crystal	space group	method	onset of direct absorption at 1 per μm [eV]	computed onset above band gap [eV]	onset of direct absorption at 10 per μm [eV]	direct absorption at 589 nm [per μm]	efficiency of an ideal solar cell 0.5 μm thick by direct absorption [%]
Cs3MnI5	I4/mcm	r2SCAN+U+rVV10 shifted to the HSE06 gap	4.40	0.23	5.07	0.00	0.0
C6H8Cl2CuN4	P-1	r2SCAN+rVV10 shifted to the HSE06 gap	3.54	0.19	5.32	0.00	0.6
CsAgBrF	P63mc	r2SCAN+rVV10 shifted to the HSE06 gap	3.40	0.02	5.75	0.00	1.7
Sr2Si5N8	Pmn21	r2SCAN shifted to the HSE06 gap	4.71	0.25	5.23	0.00	0.0
ThGeI6	P-31m	r2SCAN+rVV10 shifted to the HSE06 gap	2.95	0.08	3.05	0.00	5.2
AgB3O5	Pna21	r2SCAN shifted to the HSE06 gap	4.34	0.33	5.94	0.00	0.0
BaAg2GeF8	P2/m	r2SCAN shifted to the HSE06 gap	5.29	1.46	7.30	0.00	0.0
CdGeO3 ilmenite	R-3	r2SCAN shifted to the HSE06 gap	3.66	0.30	4.58	0.00	0.7